amorphous HfO₂ surface with an OH density of 6.7 nm⁻², HfCl4 adsorbed on a full inhibitor layer of trimethoxy(phenyl)silane (bound by SiPh(OMe)3 + H* → SiC8H11O2* + CH4O; 2.5 per nm²), A = 1.19 nm², P = 10 Pa by transition-state theory on ωB97M-V//r2SCAN+rVV10 (remark: not checked against measurements; one patch of a glass that a learned potential made; with estimated vibrations) → log10(equilibrium coverage) of the molecularly adsorbed species at 250 °C, as a fraction of sites and with reactions neglected -3.7
clean Cu(111), H2O adsorbed on a full inhibitor layer of iodoethane (bound by EtI → C2H5* + I*; 2.7 per nm²), A = 1.48 nm², P = 10 Pa by transition-state theory on rev-vdW-DF2//r2SCAN+rVV10 (remark: r2SCAN+rVV10 missed its lab check on layers' densities and losses) → log10(equilibrium coverage) of the molecularly adsorbed species at 250 °C, as a fraction of sites and with reactions neglected -12.0
bare (100) face of TiN, bis(ethylcyclopentadienyl)ruthenium adsorbed on a full inhibitor layer of 1,2,4-triazole (bound by triazole → C2H2N3* + ½ H2; 5.6 per nm²), A = 1.78 nm², P = 10 Pa by transition-state theory on r2SCAN+rVV10 (remark: not checked against measurements; with estimated vibrations) → log10(equilibrium coverage) of the molecularly adsorbed species at 250 °C, as a fraction of sites and with reactions neglected -5.5
clean Ru(0001), MoO2Cl2 adsorbed, A = 1.01 nm², P = 10 Pa by transition-state theory on r2SCAN+rVV10 (remark: the adsorbed molecule has a nearly broken bond) → log10(equilibrium coverage) of the molecularly adsorbed species at 250 °C, as a fraction of sites and with reactions neglected 0.0
amorphous SiO₂ surface with an OH density of 4.1 nm⁻², H2 adsorbed on a full inhibitor layer of 2,2,6,6-tetramethyl-3,5-heptanedione (enol) (bound by Hthd + OH* → C11H19O2* + H2O; 1.4 per nm²), A = 1.45 nm², P = 10 Pa by transition-state theory on r2SCAN+rVV10 (remark: this method missed its lab check on layers' densities and losses; one patch of a glass that a learned potential made; the reference surface relaxed to a lower form; the slab has a lower form) → log10(equilibrium coverage) of the molecularly adsorbed species at 250 °C, as a fraction of sites and with reactions neglected -8.6
clean W(110), HfCl4 adsorbed on a full inhibitor layer of trimethoxy(propyl)silane (bound by Si(nPr)(OMe)3 → SiC5H13O2* + CH2O* + ½ H2; 2.0 per nm²), less one molecule per cell,, A = 1.48 nm², P = 10 Pa by transition-state theory on rev-vdW-DF2//r2SCAN+rVV10 (remark: not checked against measurements; the reference layer relaxed to a lower form; with estimated vibrations) → log10(equilibrium coverage) of the molecularly adsorbed species at 250 °C, as a fraction of sites and with reactions neglected 0.0
bare Si(100), with buckled dimers (p(2×2)), SiH3Cl adsorbed, 1.18 nm² cell, gas at 10 Pa by transition-state theory on r2SCAN+rVV10 → log10(equilibrium coverage) of the molecularly adsorbed species at 250 °C, as a fraction of sites and with reactions neglected -7.3
Si₀.₅Ge₀.₅(100)-2×1 surface with one hydrogen atom bonded to each end of every dimer, aniline adsorbed, A = 1.22 nm², P = 10 Pa by transition-state theory on ωB97M-V//r2SCAN+rVV10 (remark: not checked against measurements; one random arrangement of the alloy) → log10(equilibrium coverage) of the molecularly adsorbed species at 250 °C, as a fraction of sites and with reactions neglected -8.2